r²SCAN gives tetragonal Fe2NbAl (P4/mmm) a zz component of the Fe electric-field-gradient tensor in its principal axis system of -1.51 ×10²¹ V/m², a (Vxx − Vyy)/Vzz at the Fe site of 0.79, a zz component of the Nb electric-field-gradient tensor in its principal axis system of 2.81 ×10²¹ V/m², a (Vxx − Vyy)/Vzz at the Nb site of 0.00, an absolute value of eQV_zz/h at the niobium nucleus of 21.7 MHz and a maximum niobium nuclear quadrupole resonance (NQR) frequency of 3.62 MHz. r²SCAN predicts that trigonal TiTa2Mo6 (P-31m) has a zz component of the Ti electric-field-gradient tensor in its principal axis system of 1.65 ×10²¹ V/m², a (Vxx − Vyy)/Vzz at the Ti site of 0.00, an absolute value of eQV_zz/h at the titanium nucleus of 9.86 MHz, a maximum titanium nuclear quadrupole resonance (NQR) frequency of 2.11 MHz, a zz component of the Mo electric-field-gradient tensor in its principal axis system of 0.95 ×10²¹ V/m² and a (Vxx − Vyy)/Vzz at the Mo site of 0.10.